zirconium [P63/mmc], dissolved Ru | r2SCAN meta-GGA (remark: this method missed its lab check) | equilibrium activation energy for diffusion by the interstitial mechanism, relative to its most stable site 0.81 eV
GeAsSe [Pnna], interstitial Cl | HSE06 hybrid DFT | Cl–As nearest-neighbour bond length for charge +1 2.14 Å | Cl–Ge nearest-neighbour bond length for charge -1 2.79 Å
ZrO2 [Pca21], P on Zr's site | HSE06 hybrid DFT (remark: the host's gap may be too narrow; this method missed its lab check) | ε(-/+) − Ev 3.49 eV | Ec − ε(-/+) 2.04 eV
gas-phase dissociative electron attachment e⁻ + SiMe2(OSiMe3)2 → (CH3)2SiOSi(CH3)2OSi(CH3)3⁻ (rearranged) + CH3, parent molecule: octamethyltrisiloxane | ωB97M-V//ωB97X-D3(BJ) (remark: not checked against measurements) | thermodynamic energy threshold E_thr at 0 K 2.97 eV